Q: What does DFT (r2SCAN) give for tetragonal zircon BVO?
A: The mean on site force constant (Bi) is 132 N/m, the mean on site force constant (V) is 763 N/m and the mean on site force constant (O) is 207 N/m.

Task: estimate the r2SCAN+rVV10 result for HgAsP in R3m, #160.
Answer: mean on site force constant (Hg) 11 N/m, mean on site force constant (As) 167 N/m and mean on site force constant (P) 165 N/m

Q: What does DFT (r2SCAN) give for CaSiP2 in P41212, #92?
A: The mean on site force constant (Ca) is 64 N/m, the mean on site force constant (Si) is 234 N/m and the mean on site force constant (P) is 162 N/m.

Q: What does r2SCAN+rVV10 give for Bi3Ba5F in I4/mcm, #140?
A: The mean on site force constant (Ba) is 52 N/m, the mean on site force constant (Bi) is 53 N/m and the mean on site force constant (F) is 52 N/m.

Task: estimate the r2SCAN+rVV10 result for ordered Mg0.5Cd0.5Te in Cm, #8.
Answer: mean on site force constant (Mg) 81 N/m, mean on site force constant (Cd) 77 N/m and mean on site force constant (Te) 99 N/m

Task: estimate the DFT (r2SCAN) result for iron disilicide in P4/mmm, #123.
Answer: mean on site force constant (Fe) 232 N/m and mean on site force constant (Si) 198 N/m

Task: estimate the DFT (r2SCAN) result for rhodium trifluoride in R-3c, #167.
Answer: mean on site force constant (Rh) 551 N/m and mean on site force constant (F) 176 N/m

Task: estimate the r2SCAN+rVV10 result for spinel MnLu2Se4.
Answer: mean on site force constant (Lu) 131 N/m, mean on site force constant (Mn) 90 N/m and mean on site force constant (Se) 109 N/m